tetragonal germanium monoarsenide (I4mm), V_{As}[0], 32-atom simulation cell; DFT-PBE; D(E) averaged from about 0.4 eV below to about 0.4 eV above EF: 0.330 states/eV per atom
trigonal Ti2HfCN2 (P3m1), V_{Hf}[0], 24-atom simulation cell; vdW-DF2; D(E) averaged from about 0.4 eV below to about 0.4 eV above EF: 0.275 states/eV per atom
monoclinic TaNbC (P2/m), V_{Ta}[0], 24-atom simulation cell; DFT-PBE; D(E) averaged from about 0.4 eV below to about 0.4 eV above EF: 0.495 states/eV per atom
tetragonal Ag2PdH2 (I4/mmm); DFT-PBEsol; D(E) averaged from about 0.4 eV below to about 0.4 eV above EF: 0.179 states/eV per atom
Fe2AsCl (P4mm), S substituting for Cl, 25% S; DFT-PBEsol; D(E) averaged from about 0.4 eV below to about 0.4 eV above EF: 0.617 states/eV per atom; spin polarisation near the Fermi level: -10.73 %; total spin magnetic moment of the cell: 15.97 μ_B; largest single-site spin moment (m_max): 2.197 μ_B
cubic trivanadium silicide; DFT-PBE (remark: doubtful); D(E) averaged from about 0.4 eV below to about 0.4 eV above EF: 1.156 states/eV per atom
orthorhombic YbScSi2 (Amm2), Ga_{Si} (8-fold site), with 25% gallium and +0.75% equibiaxial strain parallel to (100) in the ordered crystal's frame; DFT-PBE (remark: doubtful); D(E) averaged from about 0.4 eV below to about 0.4 eV above EF: 0.629 states/eV per atom
Ga2NP (P3m1), Ge substituting for P, 1 in 9; revTPSS; D(E) averaged from about 0.4 eV below to about 0.4 eV above EF: 0.113 states/eV per atom
HfTi3C2N2 (Pmm2), neutral N vacancy (site 1 of 2), 32-atom cell; DFT-PBEsol; D(E) averaged from about 0.4 eV below to about 0.4 eV above EF: 0.290 states/eV per atom
rhombohedral Zr3WTiC5 (R3m), V_{C}[0] (site 5 of 5), 30-atom simulation cell; DFT-PBE (remark: doubtful: the cells may differ in a second way, such as a distortion that only some of them made, so their differences needn't come from the stated change); D(E) averaged from about 0.4 eV below to about 0.4 eV above EF: 0.210 states/eV per atom
Sc4Ir7Si6 (Im-3m); AM05; D(E) averaged from about 0.4 eV below to about 0.4 eV above EF: 0.447 states/eV per atom
hP12-tungsten diboride, Al_{B} (site 3 of 3), Al doping level: 12.5%; DFT-r2SCAN; D(E) averaged from about 0.4 eV below to about 0.4 eV above EF: 0.388 states/eV per atom